According to ωB97M-V without VV10//ωB97X-D3(BJ), gaseous AlMeCl (name: chloro(methyl)aluminium) has a μ of 2.06 D.
According to ωB97X-D3(BJ), gaseous SiBrCl3 has a dipole moment μ of 0.09 D.
According to ωB97M-V without VV10//ωB97X-D3(BJ), gaseous FeBr2 (name: iron dibromide) has a μ of 0.00 D.
According to scalar-relativistic r2SCAN, a free pair of neutral antimony and xenon atoms (lowest state found, a positive value means Xe is the positive end of the dipole) has a dipole moment at a separation of 1.4 Å of 3.46 D, a dipole moment at a separation of 1.5 Å of 3.62 D, a dipole moment at a separation of 1.6 Å of 3.74 D, a dipole moment at a separation of 1.8 Å of 3.86 D, a dipole moment at a separation of 2 Å of 3.83 D and a dipole moment at a separation of 2.2 Å of 3.69 D.
At the ωB97X-D3(BJ) level, gaseous MoH(SiH3)Cp(CO)(NO) shows a dipole moment μ of 4.01 D.
At the scalar-relativistic r2SCAN level, an isolated pair of neutral Fe and Sr atoms (lowest electronic state found, positive if the Sr end is positive) shows a dipole moment at a separation of 0.25 Å of 4.72 D, a dipole moment at a separation of 0.3 Å of 3.02 D, a dipole moment at a separation of 0.35 Å of 1.71 D, a dipole moment at a separation of 0.4 Å of 3.02 D, a dipole moment at a separation of 0.45 Å of 2.57 D and a dipole moment at a separation of 0.5 Å of 0.30 D.
According to ωB97M-V without VV10//ωB97X-D3(BJ), gaseous HOI (name: hypoiodous acid) has a μ of 1.39 D.
At the PBE0-D3(BJ) level, gaseous GaMe2Ph shows an electric dipole moment of 0.04 D, a HOMO eigenvalue of -7.24 eV, a theoretical HOMO-LUMO separation of 6.11 eV, a ZPVE of 424.6 kJ mol⁻¹, a standard-state entropy at 298 K of 433 J/(mol K) and a harmonic wavenumber of the most intense infrared absorption of 767 cm⁻¹.